Computed values

ILi6O5P (F-43m, no. 216) was studied in MS0, where its electron effective mass equals 0.53 electron masses.

Within DFT-HSE06, Al2TiO5 (Pnnm) is found to have a volume of 11.7 Å³ per atom.

Al6GaP4As3 (R3m) (+0.8% biaxial strain in the (0001) plane) was studied in DFT-HSE06, where its lattice constant a equals 3.961 Å, its lattice constant c equals 67.09 Å, its density equals 3.170 g/cm³, its mean distance to the nearest neighbour equals 2.396 Å, its shortest distance from As to its first shell of neighbours equals 2.436 Å and its longest distance from As to its first shell of neighbours equals 2.455 Å.

Within r²SCAN+D3(BJ), Ce2Cl2Ge (P-3m1, no. 164) (pressurized to 4 GPa) is found to have a magnetic moment of 0.37 μB per atom.